Q: What does PBEsol give for a (100) film of SrPdAl3 (about 13 Å thick)?
A: The work function Φ is 3.84 eV.

Task: estimate the r2SCAN result for the (100) surface of La5Ga2 [Ibam] (7.9 Å film).
Answer: surface formation energy 0.95 J m-2